Computed values

| crystal | symmetry | system | theory | remark | result |
|---|---|---|---|---|---|
| CoPtF6 | R-3 | (10-10) surface, 7.2 Å film | r2SCAN meta-GGA | - | theoretical E_gap 0.00 eV |
| MoNi₅ | Cmmm, No. 65 | (100) surface plane, 7.1 Å film | vdW-DF-C09 | - | vacuum work function 4.45 eV |
| MgNi₂In | P6₃/mmc, No. 194 | (101̄0) surface plane, 3.7 Å film | DFT-LDA | - | surface formation energy 2.17 J m⁻² |
| BaPdAg₂In₄ | R3̄m, No. 166 | - | HSE06 hybrid DFT | doubtful | N(E) within ~0.2 eV of E_F 0.335 states/eV per atom |